{"compound": "amorphous oxide of In and Ga in the atomic ratio 1:1", "system": "O atom (bonded to 1 In and 2 Ga; 3.11 Å from the defect) at interstitial H (charge -1; as a hydroxyl; nearest metals Ga at 2.5 Å, In at 2.6 Å, Ga at 2.8 Å, In at 3.2 Å and In at 3.3 Å)", "method": "LAK on r²SCAN geometries", "remark": "such values missed their lab check; a learned potential made the glass; metals trap two of the electrons, and in HSE06 such forms are almost never as stable as charge +1", "oxygen-17 quadrupolar coupling C_Q [MHz]": -4.18}
{"compound": "bare molybdenum(110)", "system": "reaction Mo(PhEt)2 → C16H19Mo* + H* (by C-H scission; Mo(PhEt)2 = bis(ethylbenzene)molybdenum) at a full inhibitor layer of aniline (bound by aniline → C6H6N* + ½ H2; 2.6 per nm²), slab cell with a surface area of 1.54 nm²", "method": "r²SCAN+rVV10", "remark": "not checked against measurements; a spectator ligand has slipped on or left its metal; a structure isn't fully relaxed; an unconfirmed saddle; the inhibitors move aside, over an unknown barrier", "saddle-point energy relative to the isolated reactants [eV]": 1.88, "inhibitor-induced shift in transition-state energy (inhibited minus uninhibited surface, each at its best site) [eV]": 5.41}
{"compound": "a-SiO₂ with a surface OH coverage of 4.1 per nm²", "system": "pentakis(dimethylamido)tantalum adsorbed on a full inhibitor layer of acetic acid (bound by AcOH + OH* → C2H3O2* + H2O; 3.4 per nm²), less one molecule per cell,, A = 1.45 nm², P = 10 Pa", "method": "transition-state theory on HSE06-D3(BJ)//r²SCAN+rVV10", "remark": "not checked against measurements; one patch of a glass that a learned potential made; the slab has a lower form; with estimated vibrations", "base-10 logarithm of the equilibrium fractional coverage of the intact adsorbate at 250 °C, without reactions": -8.1}
{"compound": "bare NiAl(110)", "system": "surface Ni atom (bonded to 6 Al and 4 Ni, and to S of the adsorbate; 0.1 Å above the adsorbate-free surface's top heavy atom) beside intact adsorbed H2S, coverage 1.08 per nm²", "method": "r²SCAN on r²SCAN+rVV10 geometries", "net Bader charge of the nickel atom in the ground state [e]": -1.23, "QTAIM charge of Ni in the presence of the core hole, including the hole's charge [e]": -0.47}
{"compound": "Mo substituting for Si at the coincidence interface of tetragonal MoSi2(110) with Si-terminated 3C-SiC(111)", "system": "one antisite atom per 0.71 nm², matched at 4:9 surface cells, rotated by 0.1°, SiC strained by -2% and -2.3%", "method": "RPBE", "remark": "the same calculation in r2SCAN missed its lab check; an idealized interface, with no sites tried inside the SiC", "Rice–Wang change in the work of separation per antisite atom on the MoSi₂ fracture surface (negative if embrittling) [eV]": 0.45}
{"compound": "2H-Se₂W", "space_group": "P6₃/mmc, hexagonal", "system": "As on the W site", "method": "DD-RSH-CAM", "nearest-neighbor As-Se distance (charge state 0) [Å]": 2.49, "As off-site displacement, q = 0 [Å]": 0.58, "nearest-neighbor As-Se distance (charge state -1) [Å]": 2.50, "As off-site displacement, q = -1 [Å]": 0.58}
{"compound": "the aqueous cleavage of the Si-O bond of Si(OH)3-OSiH3 (a cluster model of SiO2) by water", "system": "6 further explicit waters, in pure water, associative path", "method": "ωB97M-V/SMD//B3LYP-D4", "remark": "this method missed its lab check; the change with temperature is unreliable", "Gibbs free energy barrier at 80 °C (largest rise from the reactants or any preceding minimum) [kJ mol⁻¹]": 90.2, "log10 of the reaction rate per bond in 1/s from the Eyring equation for pure water at 80 °C": -0.5, "Gibbs free energy barrier at 160 °C (largest rise from the reactants or any preceding minimum) [kJ mol⁻¹]": 108.1, "log10 of the reaction rate per bond in 1/s from the Eyring equation for pure water at 160 °C": -0.1}
{"compound": "HfClI + Cl⁻ channel of DEA to gaseous HfCl₂I", "method": "B2GP-PLYP-D3(BJ)//ωB97X-D3(BJ)", "remark": "not checked against measurements", "thermochemical reaction threshold ΔE(0 K) [eV]": 1.71}
{"compound": "gaseous RhH(SiHCl2)(C2H4)Cp", "method": "ωB97X-D3(BJ)", "magnitude of the dipole moment [D]": 4.64}
{"compound": "gas-phase reaction ZrCl2 → ZrCl + Cl", "method": "PBE0-D3(BJ)", "remark": "a ground state's spin is unsure", "R(Zr-Cl_LG) in the reactant, LG = leaving group [Å]": 2.345, "total Mayer-Wiberg bond order to the leaving ligand": 0.99, "relaxed force constant of the bond that breaks [N/m]": 213, "Q_Bader(L), L = leaving ligand, reactant geometry [e]": -0.69, "electronic dissociation energy to frozen fragments [kJ mol⁻¹]": 514}
{"compound": "splitting of the silicon model compound Si(SiH₃)₂(OH)-SiH₃ at the Si-Si bond by the HF₂⁻ anion in water", "system": "no further explicit waters, etchant at 1 mol/L, associative path", "method": "r²SCAN-D4/SMD//B3LYP-D4", "remark": "this method missed its lab check; with so few waters the separated reactants lie too high, so the etchant seems too reactive", "G(reactant complex) − G(separated reactants) at 25 °C [kJ mol⁻¹]": -1.3, "ΔG‡(TS1) vs. separated reactants (Si–F formation + H transfer, 25 °C) [kJ mol⁻¹]": 56.4, "ΔGIM relative to the sum of the isolated reactants (adduct intermediate, T = 25 °C) [kJ mol⁻¹]": 21.1, "Gibbs free energy of TS2 (Si–Si cleavage with 2 H transfers) relative to the separated reactants at 25 °C [kJ mol⁻¹]": 63.1, "free energy of the product complex with respect to the isolated reactants at 25 °C [kJ mol⁻¹]": -97.4}
{"compound": "dissociative electron attachment to gas-phase Si(SiCl₃)Cl producing SiCl⁻ and SiCl₃", "method": "PBE0-D3(BJ)//ωB97X-D3(BJ)", "remark": "not checked against measurements", "thermochemical reaction threshold ΔE(0 K) [eV]": 1.18}
{"compound": "a-InGaZnO₄ at a low density of 5.53 g/cm³", "system": "O atom (bonded to 1 In, 1 Ga and 2 Zn at 1.84 to 2.29 Å), quenched, defect-free, sample ID 6", "method": "r2SCAN meta-GGA", "remark": "such values missed their lab check; a learned potential made the glass", "oxygen-17 quadrupolar coupling C_Q [MHz]": -3.06, "EFG asymmetry parameter η": 0.11}
{"compound": "gaseous P(NH2)2⁺", "system": "singlet, cation of: diamidophosphorus", "method": "ωB97X-D3(BJ)", "Hirshfeld charge of the phosphorus atom [e]": 0.55, "charge on each amido ligand (Hirshfeld) [e]": 0.23}
{"compound": "orthorhombic perovskite BaCeO₃", "space_group": "Pnma, orthorhombic", "method": "r²SCAN+rVV10", "remark": "this method missed its lab check", "theoretical band gap [eV]": 2.47, "lab value": "optical gap = 3.1 eV (powder, onset of absorption edge, air-annealed, optical transmission)"}
{"compound": "the reaction Ti(N(CH3)2)3(Cp)* + H* → Ti(N(CH3)2)3* + CpH* on Al-terminated γ-TiAl(110)", "method": "optB88-vdW//rev-vdW-DF2", "remark": "the same calculation in rev-vdW-DF2 missed its lab check; the program warned about an electronic state; only an estimate, as no saddle converged", "Ea relative to separately adsorbed reactants [eV]": 1.95}